TiO(C2H3O2)(OH)2(H2O)2⁻ (aq), octahedral, singlet, ligand bound by 1 carboxyl O; ligand, in any protonation state: acetate
functional: ωB97M-V/SMD//B3LYP-D4 with 12 explicit outer waters
summed IAO partial charge of the outer waters: -0.34 e

[CrF(OH)(H2O)4]⁺(aq), octahedral, S = 3/2
functional: ωB97M-V/SMD//B3LYP-D4 with 12 explicit outer waters
summed IAO partial charge of the outer waters: 0.34 e